DFT results

Calculations on Mn$_4$Rh$_4$BiSb$_3$ (P$\bar{4}$3m, cubic) with GGA-PBEsol yield a volume per atom of 18.4 Å³/atom.

With HSE06, we obtain for La$_2$Ge$_2$Se (R$\bar{3}$m, rhombohedral) (at 6 GPa) a theoretical bandgap energy of 0.00 eV.

Calculations on Mg$_2$TiAl (P4/mmm, tetragonal) with LDA yield a ΔH$_f$ of -0.05 eV per atom.

With RPA@r²SCAN, we obtain for LiRb₂N (P4̄m2) a ΔH$_f$ of 0.55 eV per atom.